Formula	Symmetry	Functional	Remark	Result
VCa₂O₄	I4/mmm, tetragonal	r2SCAN	-	lowest optical phonon frequency at Γ (imaginary shown as negative) 136.9 1/cm
FeGa₂AsS₃	Cm, monoclinic	PBEsol+SOC	not the ground state	N(E) within ~0.2 eV of EF 0.581 states/eV per atom; largest on-site spin moment 3.318 μB; maximum absolute local orbital moment 0.068 μB